Crystal, Space group, Method, E_form [eV per atom]
InBrI2, Cm, DFT (LDA), -0.92